L10 TiAl by DFT (PBEsol) => volume per atom 15.8 Å^3/atom
orthorhombic Ag1 Ni1 Th1 (Cmcm) by r2SCAN meta-GGA => volume per atom 20.4 Å^3/atom